Computed values

Task: estimate the HSE06 ΔSCF on r2SCAN+rVV10 geometries result for an N atom (bonded to 2 C, and to Hf of the surface) of intact adsorbed pyridine on hydroxylated m-HfO2(001) at a bridging OH coverage of 7.6 nm⁻² (adsorbate coverage of 0.95 per nm²) (remark: not checked against measurements).
Answer: ΔBE(N 1s) relative to N bonded to 2 C in gaseous pyridine 0.42 eV